Sc6IrCo5 (Cmmm), (010) surface plane, 13.1 Å thick layer; vdW-DF-cx (remark: doubtful: it includes the strain energy of another functional's geometry); E_surf 2.3 J/m2
Pd2Ni6N (Fm-3m), (111) surface, 12.7 Å film; BLYP (remark: doubtful: it includes the strain energy of another functional's geometry); E_surf 1.3 J/m2
BaCuSn (C2/m), (110) surface plane, 16.6 Å thick layer; LDA (remark: doubtful: it includes the strain energy of another functional's geometry); E_surf 0.9 J/m2
CeAgGe (P63mc), (11-20) surface plane, 9.0 Å thick layer; PBEsol; E_surf 1.3 J/m2
CdZnO2 (Pna21), (010) surface plane, 3.4 Å thick layer; MACE-MPA-0+D3(BJ) (machine-learned potential); E_surf 0.9 J/m2
KAuCl2 (C2/m), (100) surface plane, 8.1 Å thick layer; GAM; E_surf 0.1 J/m2
AgCu6 (Immm), (010) surface plane, 8.7 Å thick layer; CHGNet 0.3.0 (machine-learned potential); E_surf 1.0 J/m2
ZrTa2Nb3 (P4/mmm), (110) surface, 9.3 Å film; r2SCAN+SOC (remark: doubtful: it includes the strain energy of another functional's geometry); E_surf 2.1 J/m2
MgNi2H3 (Cmce), (110) surface plane, 6.0 Å thick layer; PBEsol; E_surf 1.2 J/m2
Zr2WVC4 (R3m), (11-20) surface plane, 6.3 Å thick layer; PET-OMAD-S (machine-learned potential); E_surf 3.1 J/m2
Hf2PdSi2 (Immm), (100) surface plane, 7.6 Å thick layer; PBEsol; E_surf 2.4 J/m2
LaZnSi (P-6m2), (11-20) surface, 16.7 Å film; PBEsol; E_surf 1.4 J/m2